- α-quartz SiO2(0001) with 9.7 geminal silanols per nm², band of the bend of OH bonded to Hf and Si (one mode per cell) at the reacting site after the step O-H* + HfCl4 → O-HfCl3* + HCl, 1.4 nm² cell: PBEsol (remark: not checked against measurements; the product may have lower forms) infrared intensity I⊥ (per cell, field perpendicular to the surface plane) 42 km/mol